Computed values

- PtS₂ monolayer on a polar single-layer CuBiP₂S₆ substrate, √3×√3 on 1×1, rotated 30°, polar layer strained to match, dipole switched from pointing away from PtS₂ to pointing toward it: HSE06-D3(BJ) on r²SCAN+rVV10 geometries (remark: not checked against measurements) change in the electrostatic potential step (vacuum above minus below) 0.619 V
- 1L-GaSe on polar 1L-In₂Te₃ (α-In₂Se₃ type), 2×2/√3×√3 supercell rotated by 30°, polar layer strained to match, change as the dipole flips from pointing away from GaSe to pointing toward it: rev-vdW-DF2 (remark: not checked against measurements) change in the electrostatic potential step (vacuum above minus below) 1.562 V, change in the mean electrostatic potential at GaSe's atoms relative to the polar layer's 0.742 V